DFT results

Calculations on tetragonal Co2LaAs2 (I4/mmm) with r2SCAN yield a density of 7.82 g/cm³, an energy above competing phases of 59 meV/atom, a cohesive energy of 4.58 eV/atom and a states at Fermi level of 0.52 per eV per atom. With r2SCAN, we obtain for tetragonal OsReBaP2 (I-4m2) a density of 9.41 g/cm³, an energy above competing phases of 36 meV/atom, a cohesive energy of 5.60 eV/atom and a states at Fermi level of 0.48 per eV per atom. With r²SCAN+rVV10, we obtain for cubic CuNH3Cl (I2_13) a density of 2.73 g/cm³, an energy above competing phases of 50 meV/atom and a cohesive energy of 3.41 eV/atom. With r²SCAN+rVV10, we obtain for cubic Mo3Mg2Cs2O12 (P2_13) a density of 4.20 g/cm³, an energy above competing phases of -19 meV/atom and a cohesive energy of 5.49 eV/atom.